Simulation summary

K2ReF6 (P-3m1, no. 164); DFT (r2SCAN); average vibrational frequency of the potassium atoms: 115 1/cm; average vibrational frequency of the rhenium atoms: 176 1/cm; average vibrational frequency of the fluorine atoms: 289 1/cm
Sr3Ce2PaN6 (C2/m, no. 12); DFT (r2SCAN); average vibrational frequency of the strontium atoms: 134 1/cm; average vibrational frequency of the cerium atoms: 139 1/cm; average vibrational frequency of the protactinium atoms: 139 1/cm; average vibrational frequency of the nitrogen atoms: 315 1/cm
HgAl2S4 (I-4, no. 82); DFT (r2SCAN); average vibrational frequency of the mercury atoms: 59 1/cm; average vibrational frequency of the aluminum atoms: 329 1/cm; average vibrational frequency of the sulfur atoms: 256 1/cm
MnSn2Te4 (C2/m, no. 12); r2SCAN+rVV10; average vibrational frequency of the manganese atoms: 135 1/cm; average vibrational frequency of the tin atoms: 90 1/cm; average vibrational frequency of the tellurium atoms: 88 1/cm
ZnGaVO4 (C2/m); r2SCAN+U; average vibrational frequency of the zinc atoms: 187 1/cm; average vibrational frequency of the gallium atoms: 231 1/cm; average vibrational frequency of the vanadium atoms: 306 1/cm; average vibrational frequency of the oxygen atoms: 464 1/cm
BaZn2As2 (P-3m1, no. 164); DFT (r2SCAN); average vibrational frequency of the barium atoms: 90 1/cm; average vibrational frequency of the zinc atoms: 123 1/cm; average vibrational frequency of the arsenic atoms: 153 1/cm
ordered Hf0.5Zr0.5O2 (I4_1md, no. 109); DFT (r2SCAN); average vibrational frequency of the hafnium atoms: 153 1/cm; average vibrational frequency of the zirconium atoms: 218 1/cm; average vibrational frequency of the oxygen atoms: 433 1/cm
Fe2TeO6 (P4_2/mnm, no. 136); r2SCAN+U; average vibrational frequency of the iron atoms: 247 1/cm; average vibrational frequency of the tellurium atoms: 254 1/cm; average vibrational frequency of the oxygen atoms: 463 1/cm
MnCr2S4 (C2/m, no. 12); DFT (r2SCAN); average vibrational frequency of the manganese atoms: 140 1/cm; average vibrational frequency of the chromium atoms: 227 1/cm; average vibrational frequency of the sulfur atoms: 264 1/cm
Al3O3N (Pnma); DFT (r2SCAN); average vibrational frequency of the aluminum atoms: 432 1/cm; average vibrational frequency of the oxygen atoms: 513 1/cm; average vibrational frequency of the nitrogen atoms: 673 1/cm
C49 TiSi2 (Cmcm); DFT (r2SCAN); average vibrational frequency of the titanium atoms: 271 1/cm; average vibrational frequency of the silicon atoms: 306 1/cm
delafossite LaCuO2; DFT (r2SCAN); average vibrational frequency of the lanthanum atoms: 129 1/cm; average vibrational frequency of the copper atoms: 163 1/cm; average vibrational frequency of the oxygen atoms: 391 1/cm